DFT results

Task: estimate the rVV10 result for Nb2O2I3Br (P1, triclinic).
Answer: electron effective mass 0.88 mₑ

Task: estimate the BEEF-vdW result for L10 MnAl (under uniaxial strain of +0.5% in the [100] direction).
Answer: lowest optical-branch frequency at the BZ center (negative for an imaginary mode) 283.6 cm⁻¹

Q: What does r2SCAN+SOC give for LaCuAl2Ga (I4mm, tetragonal) (-1.5% (001) biaxial strain)?
A: The V/N is 19 Å³ per atom.

Task: estimate the r²SCAN result for Ag5Cu (Pmmm).
Answer: cell length a 2.857 angstrom, cell length b 3.921 angstrom, unit-cell parameter c 8.766 angstrom, density 10.20 g/cm^3 and average nearest-neighbor distance ⟨d_NN⟩ 2.800 angstrom